At the DFT-PBEsol level, the (001) orthorhombic CuCo surface (space group Pmmn) (15.0 Å film) shows a magnetization M of 0.78 Bohr magnetons per atom.
According to r2SCAN+D3(BJ), rhombohedral Bi2Sb2Se3Te3 (space group R3m) has an a of 4.209 Å and a lattice constant c of 60.34 Å.
At the DFT-r2SCAN level, the (100) surface of β-tin-type InSb (space group I-4m2) (14.9 Å film) shows a work function Φ of 4.31 eV. In experiments on InSb (F-43m), the work function is 4.77 eV (300 K, photoelectric emission).
According to DFT-PBEsol, monoclinic NbV2Te6 (space group C2/m) has a ΔH_f of -0.40 eV per atom.
According to rev-vdW-DF2, a two-dimensional (2D) nanosheet of rhombohedral FeRuCl6 (space group R3) (2 layers) (remark: doubtful) has a mean nearest-neighbour distance of 2.353 Å, a thickness excluding van der Waals radii of 8.398 Å and an average layer-to-layer distance of 5.687 Å.
According to DFT-r2SCAN, substitutional As on the Te site (As(Te)) in rhombohedral ordered PbS0.5Te0.5 (space group R-3m) (14.3% As) has an a of 4.414 Å, a lattice constant c of 21.31 Å, a ⟨d⟩ from the doped site to its 6 NNs of 3.006 Å and a relative change in volume per atom of -1.830 %.
According to DFT-PBEsol, LaY5Nb2O14 (space group C2/m) (remark: doubtful) has a CBM effective mass of 1.69 m_0.
At the DFT-PBE level, rhombohedral SnPbTe2 (space group R-3m) shows a ΔH_f of -0.34 eV per atom.
According to DFT-PBEsol, orthorhombic GaInSbP (space group I2_12_12_1) has an alloy formation enthalpy from the P-4m2 parent compounds InGaSb2 and InGaP2 of 25.49 meV/atom.
At the rSCAN level, a two-dimensional (2D) nanosheet of 3R-tungsten disulfide (space group R3m) (1 layer) shows an EA of 3.91 eV.
At the RPBE level, the (11-20) surface of Li2F (space group P-3m1) (7.2 Å film) shows a work function Φ of 2.66 eV.
According to DFT-r2SCAN, Ti substituting for Hf (6-fold site) in Hf3Si2 (space group P4/mbm) (1 in 18) has an electronic density of states near the Fermi level (within about 0.4 eV) of 0.625 states/eV per atom.
At the rigid-ion Morse (force field) level, monoclinic ZnMgGe2O6 (space group Cm) shows a Hill-averaged shear modulus G_H of 66.74 GPa, an aggregate Young's modulus Y (VRH) of 169.7 GPa, a max. Γ phonon freq. (computed cell) of 887.5 1/cm and an alloy formation enthalpy from the C2/m parent compounds MgGeO3 and ZnGeO3 of 0.430 meV/atom.
At the revPBE level, orthorhombic Al4TaTi (space group Amm2) shows an electronic density of states near the Fermi level (within about 0.2 eV) of 0.421 states/eV per atom.
According to DFT-r2SCAN, the (010) orthorhombic GaSc2N3 surface (space group Immm) (6.7 Å film) has an IP of 4.16 eV.
According to MACE-MPA-0 (machine-learned potential), monoclinic ordered Sn0.5Si0.5O2 (space group P2_1) (remark: without LO-TO splitting) has a highest-frequency Γ mode without LO–TO splitting of 1034 1/cm.
At the PET-OMat-S (machine-learned potential) level, a neutral Re vacancy defect (Vac(Re)) in rhombohedral Ag2ReCl6 (space group R-3) (36-atom cell, from the pure elements) (remark: doubtful: it includes the strain energy of another functional's geometry) shows a formation energy of 1.91 eV.
At the DFT-PBEsol level, the (001) surface of TiGe2O6 (space group C2) (11.6 Å film) shows an IP of 8.35 eV.
According to DFT (LDA), the (100) orthorhombic ordered Ge0.5Si0.5O2 surface (space group Pmn2_1) (4.1 Å film) has a mean nearest-neighbour distance of 1.678 Å, a vertical distance between the film's topmost and bottommost nuclei of 4.700 Å and a shortest interatomic distance of 1.520 Å.
At the DFT-HSE06 level, tetragonal Al2InSb3 (space group I-4m2) shows a calculated largest gap near E_F of 1.592 eV and a calculated occupied-unoccupied gap of 1.592 eV.
According to PET-OMat-S (machine-learned potential), the (010) orthorhombic NiPdGe2 surface (space group Pmc2_1) (17.8 Å film) has a specific surface energy of 1.25 J m-2.
At the rev-vdW-DF2 level, orthorhombic ReMoWNbS8 (space group Pmm2) shows a ΔH_f of -0.93 eV per atom.
According to r2SCAN+rVV10, Te substituting for Bi in BaMg2Bi2 (space group P-3m1) (1 in 12) has a calculated largest gap near E_F of 1.032 eV and a calculated occupied-unoccupied gap of 0.000 eV.
At the HSE06@PBE level, a (100)-oriented film of sodium hydrosulfide (about 11 Å thick (on the ordered crystal's own axes)) shows an IP of 5.75 eV.